compound; system; functional; remark; result
O vacancy with added S near the HfO2/Si(001) interface; 0.3 Å into the amorphous HfO2 from interface 1, the upper (001) face of Si against HfO2; HSE06; "one site in one model; not checked against measurements"; sulfur binding energy (positive when bound, relative to the free atom) for a charge-conserving reaction at q = +1 5.18 eV
an O vacancy with added S near the interface of SiO2 on the polar faces of 4H-SiC; 0.7 Å into the amorphous SiO2 from interface 2, the C face, (000-1), of 4H-SiC against SiO2; HSE06; "one site in one model; not checked against measurements"; "sulfur binding energy (positive when bound, relative to the free atom) for a charge-conserving reaction at q = +1 4.19 eV; sulfur binding energy (positive when bound, relative to the free atom) for a charge-conserving reaction at q = 0 3.44 eV; sulfur binding energy (positive when bound, relative to the free atom) for a charge-conserving reaction at q = -1 3.16 eV; E_bind relative to an isolated S atom (Fermi energy at the 4H-SiC VBM, positive for exothermic binding) 3.53 eV; S binding energy E_b (free-atom reference, positive if bound, E_F at 4H-SiC midgap) 3.44 eV; binding energy with respect to free atomic sulfur for a Fermi level at the 4H-SiC conduction-band edge (positive means favourable) 3.44 eV"
an O vacancy with added S near the interface of SiO2 on Si(001) (model 2); 0.8 Å into the Si from interface 1; r²SCAN; "one site in one model; not checked against measurements"; "sulfur binding energy (positive when bound, relative to the free atom) for a charge-conserving reaction at q = 0 4.18 eV; energy required to remove S as a free atom with E_F at the top of the Si valence band 4.18 eV; S binding energy with respect to the isolated atom, Fermi energy at the centre of the Si band gap (positive if binding is favourable) 4.18 eV; binding energy E_b with respect to a free S atom (E_F at the Si CBM, E_b > 0 if bound) 4.18 eV"
(Si2O)≡Si• + S near the interface of HfO2/SiO2 on Si(001); 0.6 Å into the Si from interface 1, the upper (001) face of Si against SiO2; r²SCAN; "one site in one model; the site was built around H, so may be tight; a lower structure may be missing; the passivant also bonds to other atoms; a nearby site is lower; a lower state of another sort isn't counted; not checked against measurements"; sulfur binding energy (positive when bound, relative to the free atom) for a charge-conserving reaction at q = +1 2.86 eV
V_O–S complex near the a-HfO2/a-InGaZn4O7 interface; 0.2 Å into the amorphous HfO2 from interface 1; r²SCAN; "one site in one model; the defect moves or rebonds away from this site; a lower structure may be missing; includes a wider rearrangement of the stack; its depth differs with its charge; not checked against measurements"; binding energy of S relative to a free S atom (positive if bound), Fermi level at the CBM of amorphous InGaZn4O7 1.41 eV
V_O–S complex near the a-SiO2/a-InGaZnO4 interface; 3.3 Å into the amorphous InGaZnO4 from interface 1; HSE06; "one site in one model; includes a wider rearrangement of the stack; a lower structure may be missing; the passivant doesn't stay bonded at the defect; an unsure charge correction; not checked against measurements"; "E_bind of S (isolated-atom reference, positive = stable against loss of the atom), E_F at the amorphous InGaZnO4 VBM 12.48 eV; energy released on binding a free S atom, with the Fermi level at mid-gap of amorphous InGaZnO4 7.24 eV"